First-principles data

When substitutional Zr in hafnium [Cmcm] (doped with 12.5% zirconium and biaxially strained by +0.75% in the (101̄0) plane) is calculated with AM05, the electronic DOS in a window of about ±0.4 eV centered on the Fermi energy is 0.916 states/eV per atom. When GeSb₂Se₂Te₂ [R3m] is calculated with DFT-LDA, the hole effective mass (harmonic mean over directions) is 0.163 mₑ. We ran GGA-PBEsol on a neutral Si vacancy (site 1 of 2) in HfGeSi2O8 [C2] (24-atom cell) and found that its mean radial displacement of the defect's first coordination shell (positive outward) is 0.307 Å and its maximum displacement of a host atom from its unrelaxed position is 0.381 Å. We ran GGA-PBEsol on a neutral missing Bi atom in Na₆TlBi [R3̄m] (32 atoms/cell) and found that its mean radial displacement of the defect's first coordination shell (positive outward) is 0.035 Å and its maximum displacement of a host atom from its unrelaxed position is 0.261 Å.